Simulation summary

Calculations on Re_i in diamond cubic elemental silicon (Fd-3m) (charge 0, spin 1/2, about D2 symmetry, nucleus: Si with 4 Si at 2.35 to 2.36 Å, 4.5 Å from the atom with the most spin, mean of 4 alike, the lower in isotropic coupling's size of 2 such) with r2SCAN on HSE06 geometries (remark: sensitive to the k-mesh) yield a net spin on the atom (in its Voronoi cell) of 0.005 electrons.